Calculated properties

Li adatom on free-standing graphene with a divacancy | HSE06+rVV10 on r2SCAN+rVV10 geometries (remark: not checked against measurements) | trans-sheet penetration energy barrier measured from the as-landed position: 1.41 eV
one In atom on free-standing pristine monolayer 1T-TiS2 | rev-vdW-DF2 on r2SCAN+rVV10 geometries (remark: not checked against measurements; assumes that the spin changes freely) | trans-sheet penetration energy barrier measured from the as-landed position: 4.50 eV
isolated Ru atom on unsupported graphene with a 21.8° tilt GB made up of five- and seven-membered rings | HSE06+rVV10 on r2SCAN+rVV10 geometries (remark: not checked against measurements) | trans-sheet penetration energy barrier measured from the as-landed position: 5.61 eV
lone Nb atom on free-standing graphene with a V3 trivacancy | rev-vdW-DF2 on r2SCAN+rVV10 geometries (remark: not checked against measurements; leaving the opening costs more) | trans-sheet penetration energy barrier measured from the as-landed position: 0.01 eV
single Mo atom on free-standing monolayer 1H-WS₂ with a V_WS6 vacancy complex (one W and its six S neighbours missing) | HSE06+rVV10 on r2SCAN+rVV10 geometries (remark: not checked against measurements; the empty opening is metastable; assumes that the spin changes freely; leaving the opening costs more) | trans-sheet penetration energy barrier measured from the as-landed position: 0.28 eV
lone tungsten atom on a free-standing one-layer 1T-PtS₂ membrane with two S vacancies, one in each face and as near each other as possible | HSE06+rVV10 on r2SCAN+rVV10 geometries (remark: not checked against measurements; the empty opening is metastable; a trap on the path costs more to leave) | trans-sheet penetration energy barrier measured from the as-landed position: 0.15 eV
one Li atom on free-standing monolayer 1H-WS2 with two neighbouring empty S columns | RPBE on r2SCAN+rVV10 geometries (remark: not checked against measurements; the top is a crossing of two electronic states) | trans-sheet penetration energy barrier measured from the as-landed position: 3.28 eV
one Ir atom on a free-standing trigonal-prismatic (1H) MoTe₂ monolayer lacking one Te atom in the upper face and the Te atom directly beneath it | RPBE on r2SCAN+rVV10 geometries (remark: not checked against measurements; leaving the opening costs more) | trans-sheet penetration energy barrier measured from the as-landed position: 0.18 eV
Sn adatom on free-standing graphene with a divacancy having 4 edge C atoms substituted by O | RPBE on r2SCAN+rVV10 geometries (remark: not checked against measurements) | trans-sheet penetration energy barrier measured from the as-landed position: 2.00 eV
single Fe atom on freestanding 1H-WSe₂ monolayer with two adjacent Se column vacancies (four Se atoms missing) | rev-vdW-DF2 on r2SCAN+rVV10 geometries (remark: not checked against measurements; assumes that the spin changes freely; leaving the opening costs more) | trans-sheet penetration energy barrier measured from the as-landed position: 0.66 eV
Pt single atom on defective free-standing 1H-WSe₂ monolayer with one missing W atom | r2SCAN+rVV10 (remark: not checked against measurements; leaving the opening costs more) | energy barrier for penetration through the sheet from above, measured from the landing site: 0.13 eV | penetration barrier from below, relative to the landing site: 0.13 eV
one Hf atom on free-standing monolayer h-BN with a six-atom hole (one ring) | r2SCAN+rVV10 (remark: not checked against measurements; the atom falls into the opening, which then holds it; leaving the opening costs more) | trans-sheet penetration energy barrier measured from the as-landed position: 0.00 eV
single Cr atom on freestanding 1H-MoS₂ monolayer with two adjacent S column vacancies (four S atoms missing) | HSE06+rVV10 on r2SCAN+rVV10 geometries (remark: not checked against measurements; assumes that the spin changes freely) | trans-sheet penetration energy barrier measured from the as-landed position: 2.43 eV
Pt single atom on a free-standing 1H-TaS₂ monolayer with a single O-for-S substitution in the top S layer | RPBE on rev-vdW-DF2 geometries (remark: not checked against measurements) | energy barrier for penetration through the sheet from above, measured from the landing site: 2.07 eV | penetration barrier from below, relative to the landing site: 2.54 eV | barrier to cross the sheet from its most stable binding site: 2.55 eV
one Al atom on a perfect, vacancy-free 1H-NbS₂ ML sheet (freestanding) | rev-vdW-DF2 (remark: not checked against measurements) | trans-sheet penetration energy barrier measured from the as-landed position: 2.92 eV
single Zn atom on freestanding 1H-MoS₂ monolayer with two adjacent S column vacancies (four S atoms missing) | rev-vdW-DF2 on r2SCAN+rVV10 geometries (remark: not checked against measurements) | trans-sheet penetration energy barrier measured from the as-landed position: 1.86 eV
one Sn atom on free-standing monolayer 1H-TaS2 with two S vacancies, one in each face and as close as they can be | RPBE on rev-vdW-DF2 geometries (remark: not checked against measurements) | trans-sheet penetration energy barrier measured from the as-landed position: 2.49 eV
single Nb atom on free-standing ML h-BN with an B-rich 5-7 tilt grain boundary (B-B bonds, misorientation 21.8°) | HSE06+rVV10 on r2SCAN+rVV10 geometries (remark: not checked against measurements; assumes that the spin changes freely) | energy barrier for penetration through the sheet from above, measured from the landing site: 2.77 eV | penetration barrier from below, relative to the landing site: 2.80 eV
one Li atom on free-standing pristine monolayer 1T-PtSe2 | HSE06+rVV10 on r2SCAN+rVV10 geometries (remark: not checked against measurements) | trans-sheet penetration energy barrier measured from the as-landed position: 1.81 eV
one Ru atom on a perfect, vacancy-free 1H-MoSe₂ ML sheet (freestanding) | RPBE on r2SCAN+rVV10 geometries (remark: not checked against measurements) | trans-sheet penetration energy barrier measured from the as-landed position: 1.45 eV
free-standing monolayer 1H-MoS₂ with one Re_Mo substitutional defect and one adsorbed Pt atom | RPBE on r2SCAN+rVV10 geometries (remark: not checked against measurements; the top is a crossing of two electronic states) | trans-sheet penetration energy barrier measured from the as-landed position: 4.16 eV
one Zn atom on a free-standing trigonal-prismatic (1H) WSe₂ monolayer lacking one Se atom in the upper face and the Se atom directly beneath it | RPBE on r2SCAN+rVV10 geometries (remark: not checked against measurements; assumes that the spin changes freely) | trans-sheet penetration energy barrier measured from the as-landed position: 2.11 eV
one Ta atom on free-standing monolayer InSe with one Se vacancy in the upper face | HSE06+rVV10 on r2SCAN+rVV10 geometries (remark: not checked against measurements; may not be converged; a trap on the path costs more to leave; from below, a trap on the path costs more to leave) | energy barrier for penetration through the sheet from above, measured from the landing site: 0.39 eV | penetration barrier from below, relative to the landing site: 0.36 eV
single K atom on free-standing monolayer 1H-MoS₂ with a V_MoS6 vacancy complex (one Mo and its six S neighbours missing) | RPBE on r2SCAN+rVV10 geometries (remark: not checked against measurements; the empty opening is metastable) | trans-sheet penetration energy barrier measured from the as-landed position: 1.74 eV
Bi adatom on free-standing graphene with a divacancy having 4 edge C atoms substituted by O | r2SCAN+rVV10 (remark: not checked against measurements; assumes that the spin changes freely) | trans-sheet penetration energy barrier measured from the as-landed position: 2.30 eV
one Pd atom on a free-standing trigonal-prismatic (1H) MoS₂ monolayer lacking one S atom in the upper face and the S atom directly beneath it | rev-vdW-DF2 on r2SCAN+rVV10 geometries (remark: not checked against measurements) | trans-sheet penetration energy barrier measured from the as-landed position: 3.73 eV
one Cs atom on suspended single-layer 1H-MoS₂ with a pair of neighbouring V_S in the upper face | r2SCAN+rVV10 (remark: not checked against measurements) | energy barrier for penetration through the sheet from above, measured from the landing site: 11.84 eV | penetration barrier from below, relative to the landing site: 11.54 eV
one Ir atom on a free-standing trigonal-prismatic (1H) WSe₂ monolayer lacking one Se atom in the upper face and the Se atom directly beneath it | r2SCAN+rVV10 (remark: not checked against measurements; leaving the opening costs more) | trans-sheet penetration energy barrier measured from the as-landed position: 0.69 eV
lone iron atom on a free-standing one-layer 1T-PtSe₂ membrane with two Se vacancies, one in each face and as near each other as possible | r2SCAN+rVV10 (remark: not checked against measurements; leaving the opening costs more) | trans-sheet penetration energy barrier measured from the as-landed position: 0.84 eV
one Ca atom on free-standing pristine graphene | HSE06+rVV10 on r2SCAN+rVV10 geometries (remark: not checked against measurements; assumes that the spin changes freely) | trans-sheet penetration energy barrier measured from the as-landed position: 12.02 eV
one B atom on free-standing pristine monolayer h-BN | rev-vdW-DF2 on r2SCAN+rVV10 geometries (remark: r2SCAN+rVV10 missed the one such barrier measured; bonds of the sheet break open; the atom probably desorbs more easily than it passes; changing places with one of the sheet's atoms may be far easier; partly strain, at r2SCAN+rVV10's lattice constant) | energy barrier from its landing spot through the sheet to the opposite side: 1.73 eV
one Sb atom on free-standing pristine monolayer InSe | rev-vdW-DF2 on r2SCAN+rVV10 geometries (remark: not checked against measurements; assumes that the spin changes freely) | trans-sheet penetration energy barrier measured from the as-landed position: 0.94 eV